Calculated properties

According to DD-PBE0 on HSE06 geometries, Au on Si's site next to interstitial F in diamond cubic Si in Fd-3m (charge +1, spin 1/2, about Cs symmetry, nucleus: Si with 4 Si at 2.34 to 2.37 Å, 5.6 Å from the atom with the most spin) (remark: the isotropic part lacks core polarization) has an isotropic part of the ²⁹Si hyperfine tensor of -23.4 MHz and an A_dip(²⁹Si) (A∥ = A_iso + 2A_dip) of -0.63 MHz.